amorphous Al2O3 with 7.2 F per nm², reaction Al(NMe2)* + F* + HNMe2(g) → Al(NMe2)2* + HF(g) at a top Al atom (originally bonded to 2 O and 2 F), 1.11 nm² cell
functional: r2SCAN+rVV10
remark: not checked against measurements; a state may be metastable; one patch of a glass that a learned potential made; the surface is metastable, as it has a lower form
ligand uptake energy (negative = exothermic): 1.27 eV